Calculated properties

* MnCoPtGa, (110) film, about 8 Å thick: PBEsol calculated VBM–CBM gap 0.0 eV
* Ni4Zr3As2Sb2 (space group #121): r2SCAN0 calculated VBM–CBM gap 1.4 eV
* NaKRb2Cs2As2 (space group #156): HSE06 calculated VBM–CBM gap 0.5 eV
* ThNAt (space group P4/nmm): HSE06+D3(BJ) calculated VBM–CBM gap 3.6 eV